Computed values

Q: What does HSE give for scheelite zirconium orthogermanate?
A: The theoretical least direct gap is 5.93 eV.

Q: What does r2SCAN+rVV10 give for orthorhombic Au1 Cl2 Cs1 (space group Cccm)?
A: The formation energy is -1.34 eV per atom.

Task: estimate the GGA-PBE result for YPtAs (space group P63/mmc).
Answer: volume 20.4 Å³ per atom

Task: estimate the r²SCAN result for orthorhombic B2 Gd1 Mn1 (space group Pnma).
Answer: magnetic moment 1.23 μB per atom